DFT results

| compound | symmetry | theory | mean atomic volume [Å3/atom] |
|---|---|---|---|
| C1 Hf2 N4 | P-3m1 | r2SCAN | 12.3 |
| ScZr2Al | P4/mmm | r2SCAN | 21.0 |